Simulation summary

According to harmonic transition-state theory on RPBE//rev-vdW-DF2, the reaction chain-C6* → CCCCC* + C* on Mo(321) (chain-C6: a chain of bare carbon atoms) has a log10 of the forward rate constant in s⁻¹ (200 °C) of 1.0, a log10 of the forward rate constant in s⁻¹ (300 °C) of 3.1, a log10 of the forward rate constant in s⁻¹ (400 °C) of 4.5 and a log10 of the backward rate constant in s⁻¹ (300 °C, per site at unit coverages) of 0.4.
At the BEEF-vdW on rescaled rev-vdW-DF2 geometries level, atomic Si on the Ta(110) surface (1.6 Si atoms/nm², most stable site) (remark: the same calculation in rev-vdW-DF2 missed its lab check on pure metals) shows an adsorption energy (Si taken from solid Si, negative if exothermic) of -0.64 eV.
At the PBE0-D3(BJ)//ωB97X-D3(BJ) level, the gas-phase dissociative ionization e⁻ + HfCpMe3 → HfMe3⁺ + Cp + 2 e⁻ (remark: not checked against measurements) shows a thermochemical threshold energy at 0 K of 10.75 eV.
At the HSE06 hybrid DFT level, a zinc-vacancy complex in elemental silicon (lowest-energy structure taken separately for each charge) (remark: the spin is unsure; it may have changed its form) shows a change in formation energy at a hydrostatic volume change of -1.5% (charge -2, Fermi level at the valence band top) of -220 meV and a change in formation energy at -1% strain under uniaxial stress along [110] in the most favourable orientation (charge -2, Fermi level at the valence band top) of -295 meV.
At the PBE0-D3(BJ)/SMD//B3LYP-D4 level, the aqueous cleavage of the Si-O bond of Si(OSiH3)F2-OSiH3 (a cluster model of SiO2) by NH3 (3 further explicit waters, etchant at 1 mol/L, associative path) (remark: this method missed its lab check) shows a Gibbs energy of the third intermediate relative to the separated reactants (adduct, 25 °C) of 47.5 kJ/mol, a Gibbs energy of the fourth transition state relative to the separated reactants (Si-O breaks, 25 °C) of 51.8 kJ/mol and a Gibbs energy of the product complex relative to the separated reactants (25 °C) of 23.0 kJ/mol.
At the HSE06 on r2SCAN geometries level, an ordered alloy with Mg on 1 of 16 Ge sites in Ge (Fd-3m) (neutral Ge15Mg cell of symmetry F-43m, in shear on (111) along [11-2], other stresses relaxed) (remark: not checked against measurements; a rough estimate, from a coarse k-mesh; earlier instabilities weren't tested) shows an ideal shear strength (estimated at r2SCAN's peak strain) of 5.06 GPa.
At the RPBE on rescaled rev-vdW-DF2 geometries level, the δ-Ni₂Si(100) slab in which one Ni atom 3.8 Å below the Ni-terminated surface is replaced by Si (lattice parameters b < a < c, Si moves off the lattice site on relaxation) (remark: the same calculation in rev-vdW-DF2 missed its lab check on pure metals; the clean slab may be magnetic; run without spin, though it may be magnetic; a host atom moved far off its site) shows a substitution energy (Si taken from solid Si, Ni returned to ferromagnetic solid Ni) of 0.73 eV.
At the ωB97M-V//PBE0-D3(BJ) level, the gas-phase reaction In(OEt) → InH + MeCHO (remark: not checked against measurements) shows a reaction enthalpy at 298 K of 157.5 kJ/mol, a Gibbs energy of reaction at 298 K and 1 bar of 116 kJ/mol, a Gibbs energy of reaction at 500 K and 1 bar of 85 kJ/mol and a Gibbs energy of reaction at 700 K and 1 bar of 54 kJ/mol.
According to harmonic transition-state theory on rev-vdW-DF2, *CH₃CH(CH)NCHCNC(CH₂)CH₂ + *O → *CH₃CH(C)NCHCNC(CH₂)CH₂ + *OH on Ni(111) (remark: this method missed its lab check on barriers) has a log10 of the forward rate constant in s⁻¹ (200 °C, per site at unit coverages) of 0.2, a log10 of the forward rate constant in s⁻¹ (300 °C, per site at unit coverages) of 2.5, a log10 of the forward rate constant in s⁻¹ (400 °C, per site at unit coverages) of 4.1 and a log10 of the backward rate constant in s⁻¹ (300 °C, per site at unit coverages) of 3.1.
According to r2SCAN-D4//PBE0-D3(BJ), the gas-phase reaction SbMe2(NHtBu) → SbMe2 + NHtBu (remark: not checked against measurements) has a bond dissociation enthalpy at 298 K of 228.8 kJ/mol.
At the transition-state theory on rev-vdW-DF2//r2SCAN+rVV10 level, the reaction OH* + BuSH → SBu* + H2O (BuSH = butanethiol) on amorphous TiO₂ with 4.1×10¹⁴ OH/cm² (1.46 nm² supercell, gas pressure 10 Pa) (remark: not checked against measurements; one patch of a glass that a learned potential made) shows a Arrhenius activation energy of desorption of the gaseous product (250 °C) of 0.61 eV and a log10 of the rate constant of desorption of the gaseous product in s⁻¹ (250 °C) of 10.9.
According to ωB97M-V//ωB97X-D3(BJ), dissociative electron capture by Ir(PH₃) in the gas phase to form Ir⁻ and PH₃ (remark: not checked against measurements) has a thermochemical threshold energy at 0 K of 0.56 eV.
At the PBE0-D3(BJ)//ωB97X-D3(BJ) level, the gas-phase dissociative electron attachment e⁻ + SiCl3(NCO) → SiCl3⁻ + NCO (remark: not checked against measurements) shows a thermochemical threshold energy at 0 K of 2.15 eV.
According to rev-vdW-DF2, the reaction Ru(EtCp)(dmpd)* → Ru(dmpd)* + (EtCp)* on Ru(10-15) (dmpd: 2,4-dimethylpentadienyl) (remark: this method missed its lab check; DFT didn't follow the whole path; an earlier saddle may be higher; the top lies below the separated reactants or products) has an activation barrier from the adsorbed reactant of -0.07 eV and an energy of the transition state relative to the gas-phase reactant of -4.19 eV.
At the CCSD(T)//PBE0-D3(BJ) level, the gas-phase reaction MoCpEt(CO)3 + NH3 → MoCp(NH2)(CO)3 + C2H6 (remark: not checked against measurements; the barrier from the reactants' complex may be much higher) shows an activation enthalpy at 298 K (one step, from separated reactants) of 233.6 kJ/mol.
According to B2GP-PLYP-D3(BJ)//ωB97X-D3(BJ), the gas-phase dissociative electron attachment e⁻ + MoO2Cl2(NMe3) → MoOCl2(NMe3)⁻ + O (remark: not checked against measurements) has a thermochemical threshold energy at 0 K of 5.05 eV.